Calculations on an F atom (bonded to 2 La of the surface) of reacted SF6 (split into F4S (on La) and 2 × F (on La)) on adsorbate-free hexagonal La2O3(0001) (adsorbed at an areal density of 0.83/nm²) with PBEsol ΔSCF on r²SCAN+rVV10 geometries (remark: not checked against measurements; other products may be lower; a little less sure, as it converged slowly) yield a F 1s core-electron binding energy shift (ΔCEBE) relative to F bound to S in an isolated SF6 molecule of -6.13 eV.
Calculations on an F atom (bonded to 3 Ta of the surface; one of 5 alike) of reacted SF6 (split into FS (on Ta) and 5 × F (on Ta)) on clean (110) surface of tantalum (adsorbed at an areal density of 0.81/nm²) with r²SCAN ΔSCF on r²SCAN+rVV10 geometries (remark: not checked against measurements; other products may be lower) yield a F 1s BE shift (after adding the work function of the surface without adsorbates, reference: F attached to S in SF6 vapor) of -4.50 eV, a F 1s BE shift, initial-state part (adsorbate-free surface WF added, reference: F bonded to S in gas-phase SF6) of -0.56 eV and an electronic relaxation part of the work-function-corrected fluorine 1s XPS shift vs. F attached to S in SF6 vapour (Φ of the adsorbate-free surface added) of -3.94 eV.